Calculated properties

Crystal & Symmetry & Theory & Result \\
\hline
Ca2RhIr2 & Immm, #71 & DFT (r2SCAN) & bare plasma frequency ω_pl 5.21 eV; RMS Fermi velocity 7.40 ×10⁵ m/s; electrical resistivity times electron MFP 14.6 ×10⁻¹⁶ Ω m²; smallest intraband plasma frequency 1.28 eV; ω_p,max 6.72 eV; ρλ along the most favorable axis 9.09 ×10⁻¹⁶ Ω m² \\
Sc4PSeS2 & P2/m, #10 & DFT (r2SCAN) & rigidity modulus 61.4 GPa; Young's modulus E 152 GPa; Poisson coefficient 0.24; ρ 3.94 g cm⁻³; bulk modulus B 97.8 GPa; universal elastic anisotropy index 0.67 \\
RbCuPuBr6 & C2/c & r²SCAN+U+rVV10 & mean atomic volume 35 Å³ per atom \\
AcCrRuO6 & C2, #5 & r²SCAN+U shifted to the HSE06 gap & n(589 nm) at 23° from c 2.49; real part of the refractive index for E ∥ b at 589 nm 2.78; refractive index for 589 nm light polarised at an angle of 24° to the a-axis 2.91 \\
KCaRhCl6 & P-31c, #163 & r²SCAN with spin–orbit coupling & spin splitting of the valence band 0.00 meV; spin-splitting parameter α of the valence band 0.00 eV Å; spin-splitting energy ΔE (CB) 0.00 meV; linear spin-splitting coefficient of the conduction band 0.00 eV Å \\
Na3SnCl6 & R3, #146 & r²SCAN+rVV10 & average spin moment per Sn atom including induced moments 1 Bohr magnetons \\
HfTa3V8 & P3m1 & DFT (r2SCAN) & volume-normalized absorption cross section of a small nanosphere in water (400–700 nm) 9.4 μm²/μm³; volume-normalized absorption cross section of a small nanosphere in water (700–1350 nm) 3.4 μm²/μm³ \\
V2MoSiO6 & P1, #1 & hybrid DFT (HSE06) & largest absolute integrated magnetization in any V atomic sphere 2.06 Bohr magnetons; largest absolute integrated magnetization in any Mo atomic sphere 1.52 Bohr magnetons \\
NbFe2Ni & P4/mmm, #123 & DFT (r2SCAN) & mean atoms-in-molecules (AIM) basin volume for Nb 12.9 Å³; mean atoms-in-molecules (AIM) basin volume for Fe 12.2 Å³; mean atoms-in-molecules (AIM) basin volume for Ni 12.9 Å³ \\
Zr2NiZn6 & P-3m1, #164 & DFT (r2SCAN) & CIELAB lightness 79; redness (a*) -1; CIE b* 0.00; chroma in the CIE L*a*b* colour space 1 \\
Li2Sr2Al(PO4)3 & P21/c, #14 & DFT (r2SCAN) & average partial charge on lithium by Bader partitioning 0.91 e; average partial charge on strontium by Bader partitioning 1.69 e; average partial charge on aluminum by Bader partitioning 2.63 e; average partial charge on phosphorus by Bader partitioning 3.88 e; average partial charge on oxygen by Bader partitioning -1.62 e \\
RbPrHgSe3 & Cmcm, #63 & r²SCAN+rVV10 & distance between the nearest mercury and selenium atoms 2.61 angstrom; distance between the nearest praseodymium and selenium atoms 3.01 angstrom; distance between the nearest rubidium and selenium atoms 3.43 angstrom \\
RhPd5Zn6 & Cmmm, #65 & DFT (r2SCAN) & 4d orbital population per Rh atom (occupied states) 8.8; DOS-weighted average of E − E_F over occupied Rh 4d states -2.37 eV; 4d orbital population per Pd atom (occupied states) 9.6; DOS-weighted average of E − E_F over occupied Pd 4d states -3.44 eV; 3d orbital population per Zn atom (occupied states) 10; DOS-weighted average of E − E_F over occupied Zn 3d states -7.49 eV \\
Cu6FeGeS8 & F-43m, #216 & DFT (r2SCAN) & volume dependence of the magnetic moment, ∂ln m/∂ln V 1.08; bulk modulus B 84.8 GPa \\
NaSrRhH6 & F-43m, #216 & r²SCAN shifted to the HSE06 gap & threshold energy for direct absorption of 10 per micrometer 5.22 eV; linear absorption coefficient (direct transitions, 589 nm) 0.00 per μm; theoretical maximum power conversion efficiency of a 0.5 μm thick solar cell from direct absorption 0.0 % \\
Ba4SrMg5 & P4/mmm, #123 & DFT (r2SCAN) & dip position in the reflection spectrum 720 nm; reflectance at the dip 47 % \\
Ag5Au & P4/mmm, #123 & DFT (r2SCAN) & bare conduction-electron plasma energy E_p 8.82 eV; smallest principal Drude plasma energy ħω_p 8.25 eV; localized surface plasmon resonance quality factor −ε_1/ε_2 at 633 nm 12; solar-weighted absorptance of an optically thick sample 10 %; visible light transmittance of a 10 nm film 61 %; spectral width of the hyperbolic regime 0.00 eV \\
ScZn2Ge & P4/mmm, #123 & DFT (r2SCAN) & interband part of Im ε(ω) at a photon energy of 3 eV 13; interband part of Im ε(ω) at a photon energy of 5 eV 9.8 \\
Na2Cm2Ti3O10 & I4/mmm & DFT (r2SCAN) & per-atom curium 6d orbital population (occupied states) 1.1; mean energy of filled Cm 6d states referenced to the top of the valence band -3.19 eV; per-atom curium 5f orbital population (occupied states) 7.1; mean energy of filled Cm 5f states referenced to the top of the valence band -1.41 eV; 3d orbital population per Ti atom (occupied states) 2.0; centroid of the occupied Ti 3d PDOS (E_VBM = 0) -3.49 eV \\
BiAsS3 & Pnma, #62 & r²SCAN+rVV10 & Pugh's ratio B/G 2.09; speed of sound (longitudinal) 2.94 km/s; speed of sound (transverse waves) 1.59 km/s; Debye velocity 1.78 km/s; θ_Debye 185 K; minimum lattice thermal conductivity κ_min 0.42 W/m·K \\
PdPtCuZn & F-43m & DFT (r2SCAN) & 3d orbital population per Zn atom (occupied states) 10; DOS-weighted average of E − E_F over occupied Zn 3d states -7.23 eV \\
La3Au2Zn3 & Cmcm & DFT (r2SCAN) & electronic density of states at the Fermi level N(E_F) 0.79 per eV per atom \\
Ti2Pd8Ge & Immm & DFT (r2SCAN) & volume-normalized absorption cross section of a small nanosphere in water (400–700 nm) 9.5 μm²/μm³; volume-normalized absorption cross section of a small nanosphere in water (700–1350 nm) 3.3 μm²/μm³ \\
La3Pd4Sn4 & Immm, #71 & DFT (r2SCAN) & reflectivity at 450 nm 46 %; reflectivity at 550 nm 51 %; reflectivity at 633 nm 52 %; reflectivity at 650 nm 54 % \\